Crystal, Space group, Method, Barrier to reversing the polarisation [meV per atom]
LiBe2BS4, Pmn21, "r2SCAN, an upper bound", 193.0